According to mBEEF, a Fe-for-Al substitution in Nb2AlC MAX phase [P63/mmc] (dopant: Fe, 12.5%) has a density of states within about 0.4 eV of the Fermi level of 0.390 states/eV per atom, a spin polarisation near the Fermi level of -0.04 % and a largest spin moment on one atom of 3.085 μB. At the PET-OMat-S (machine-learned potential) level, a neutral As vacancy defect (site 2 of 5) in In2Ga4PAs5 [Cm] (36-atom supercell, referenced to the pure elements) shows a formation energy of 2.88 eV. According to DFT (PBEsol), Hf2VCN2 [P3m1] has a density of states within about 0.4 eV of the Fermi level of 0.397 states/eV per atom. At the DFT (PBEsol) level, a Mn-for-Fe substitution (site 4 of 4) in NbMo3Fe8 [P3m1] (on 1 of 24 sublattice sites) (remark: doubtful) shows a density of states within about 0.4 eV of the Fermi level of 1.242 states/eV per atom, a spin polarisation near the Fermi level of 8.28 %, a net spin moment of the cell of 10.56 μB and a largest spin moment on one atom of 1.054 μB. At the DFT (PBEsol) level, Nb3Ag2 [Fmmm] shows a bulk modulus of 163 GPa. According to hybrid DFT (HSE06), La2RuZn3 [R-3m] has a density of states within about 0.4 eV of the Fermi level of 0.556 states/eV per atom. According to r2SCAN+D3(BJ)-ATM+SOC, the (110) surface plane of Cs2TiF6 (cesium hexafluorotitanate(IV)) [Fm-3m] (6.4 Å thin film) has an electron affinity of 2.99 eV. At the DFT (r2SCAN) level, the (100) surface of ScRuNiSi2 [I-4m2] (7.7 Å film) shows a density of states within about 0.2 eV of the Fermi level of 0.538 states/eV per atom. According to vdW-DF3-opt1, La substituting for Ba in BaPtBi3 [P1] (1 in 6) (remark: doubtful: it includes the strain energy of another functional's geometry) has a substitution energy of 0.33 eV. At the PET-OMat-S (machine-learned potential) level, a Sb-for-P substitution (site 3 of 3) in In7NP6 [Cm] (on 1 of 12 sublattice sites) shows a substitution energy of 0.62 eV. At the SCAN+rVV10 level, the (001) surface plane of CaMg4Pd2 [P42/mnm] (8.8 Å thin film) shows a work function of 3.76 eV. At the DFT (PBEsol) level, RuRh4Pt7 [P-3m1] shows an elastic constant C33 of 483.6 GPa, an elastic constant C44 of 104.2 GPa and a Poisson's ratio (Hill average) of 0.329.